First-principles data

an isolated pair of neutral Mg atoms, lowest electronic state found, spin-unrestricted by scalar-relativistic r2SCAN → ⟨S²⟩ at 0.8 Å 2.01, ⟨S²⟩ at 0.9 Å 2.01, ⟨S²⟩ at 1 Å 2.01, ⟨S²⟩ at 1.1 Å 2.02, ⟨S²⟩ at 1.2 Å 2.02, ⟨S²⟩ at 1.3 Å 2.02
two-atom system of uncharged Si and Kr in free space, unrestricted formalism, lowest electronic state obtained by scalar-relativistic r2SCAN → ⟨S²⟩ at 1.1 Å 2.02, ⟨S²⟩ at 1.2 Å 2.02, ⟨S²⟩ at 1.3 Å 2.02, ⟨S²⟩ at 1.4 Å 2.02, ⟨S²⟩ at 1.5 Å 2.02, ⟨S²⟩ at 1.6 Å 2.02
two-atom system of uncharged Mo and In in free space, unrestricted formalism, lowest electronic state obtained by scalar-relativistic r2SCAN → ⟨S²⟩ at 2.4 Å 9.16, ⟨S²⟩ at 2.6 Å 8.88
two-atom system of uncharged Cr and Hf in free space, unrestricted formalism, lowest electronic state obtained by scalar-relativistic r2SCAN → ⟨S²⟩ at 0.3 Å 2.02, ⟨S²⟩ at 0.35 Å 2.02, ⟨S²⟩ at 0.4 Å 0.00, ⟨S²⟩ at 0.45 Å 0.00, ⟨S²⟩ at 0.5 Å 0.00, ⟨S²⟩ at 0.6 Å 0.00
two-atom system of uncharged Be and Cr in free space, unrestricted formalism, lowest electronic state obtained by scalar-relativistic r2SCAN → ⟨S²⟩ at 0.07 Å 2.00, ⟨S²⟩ at 0.1 Å 2.00, ⟨S²⟩ at 0.125 Å 1.00, ⟨S²⟩ at 0.15 Å 1.00, ⟨S²⟩ at 0.2 Å 1.00, ⟨S²⟩ at 0.25 Å 1.00
two-atom system of uncharged P and Te in free space, unrestricted formalism, lowest electronic state obtained by scalar-relativistic r2SCAN → ⟨S²⟩ at 2 Å 0.76, ⟨S²⟩ at 2.2 Å 0.76
two-atom system of uncharged Mn and Kr in free space, unrestricted formalism, lowest electronic state obtained by scalar-relativistic r2SCAN → ⟨S²⟩ at 2 Å 8.80, ⟨S²⟩ at 2.2 Å 8.80, ⟨S²⟩ at 2.4 Å 8.80, ⟨S²⟩ at 2.6 Å 8.79, ⟨S²⟩ at 2.8 Å 8.79, ⟨S²⟩ at 3 Å 8.78
two-atom system of uncharged Be and Ti in free space, unrestricted formalism, lowest electronic state obtained by scalar-relativistic r2SCAN → ⟨S²⟩ at 1.3 Å 0.00, ⟨S²⟩ at 1.4 Å 0.00, ⟨S²⟩ at 1.5 Å 6.14, ⟨S²⟩ at 1.6 Å 6.19, ⟨S²⟩ at 1.8 Å 6.26, ⟨S²⟩ at 2 Å 6.28
two-atom system of uncharged Si and Re in free space, unrestricted formalism, lowest electronic state obtained by scalar-relativistic r2SCAN → ⟨S²⟩ at 2 Å 3.87
two-atom system of uncharged W and Au in free space, unrestricted formalism, lowest electronic state obtained by scalar-relativistic r2SCAN → ⟨S²⟩ at 1 Å 8.76, ⟨S²⟩ at 1.1 Å 8.76, ⟨S²⟩ at 1.2 Å 8.76, ⟨S²⟩ at 1.3 Å 8.76, ⟨S²⟩ at 1.4 Å 8.76, ⟨S²⟩ at 1.5 Å 8.77
an isolated pair of neutral Al and V atoms, lowest electronic state found, spin-unrestricted by scalar-relativistic r2SCAN → ⟨S²⟩ at 0.45 Å 2.01, ⟨S²⟩ at 0.5 Å 2.01, ⟨S²⟩ at 0.6 Å 2.01, ⟨S²⟩ at 0.7 Å 2.01, ⟨S²⟩ at 0.8 Å 6.04, ⟨S²⟩ at 0.9 Å 6.04
an isolated pair of neutral Se and Ru atoms, lowest electronic state found, spin-unrestricted by scalar-relativistic r2SCAN → ⟨S²⟩ at 0.7 Å 2.01, ⟨S²⟩ at 0.8 Å 2.01, ⟨S²⟩ at 0.9 Å 2.01, ⟨S²⟩ at 1 Å 2.09, ⟨S²⟩ at 1.1 Å 2.01, ⟨S²⟩ at 1.2 Å 2.01